r2SCAN run on NbW₃ (space group Fm3̄m) finished: shear modulus of elasticity = 127 GPa, elastic modulus (E) = 331 GPa
r2SCAN run on Sr₃Ta₂Si₂N₈ (space group Pca2₁) finished: shear modulus of elasticity = 51 GPa, elastic modulus (E) = 129 GPa